Calculated properties

Calculations on the Σ13 (001) twist grain boundary in fcc Cu with r2SCAN yield a minimum Cu–Cu separation of 2.33 Å.